α-Al₂O₃(11̄02) fluorinated with 8.2 nm⁻² terminal F and 8.2 nm⁻² bridging F, recoil ejection of AlF3 from the surface, whole-group outward normal kick of AlF₃ (shared ligands counted), surface bonds 3 Al-O + 4 F-Al, Al depth 1.57 Å below the highest atom, 1.22 nm² cell at 0 K; r2SCAN meta-GGA; mean partial charge from Bader analysis on the oxygen attached to it before momentum transfer -1.66 e